First-principles data

With r²SCANh, we obtain for monoclinic CrCsSe4Sn [Pm, #6] a band gap by r2SCANh of 1.23 eV and an excess of the least direct gap over the band gap by r2SCANh of 0.42 eV.
With r²SCANh, we obtain for monoclinic FeMo2S4 [C2/c, #15] a band gap by r2SCANh of 1.03 eV and an excess of the least direct gap over the band gap by r2SCANh of 0.03 eV.
Calculations on orthorhombic AsCrK2 [Cmcm, #63] with r²SCANh yield a band gap by r2SCANh of 1.54 eV and an excess of the least direct gap over the band gap by r2SCANh of 0.04 eV.
Calculations on trigonal ClCrTe [P3m1, #156] with r²SCANh yield a band gap by r2SCANh of 0.95 eV and an excess of the least direct gap over the band gap by r2SCANh of 1.52 eV.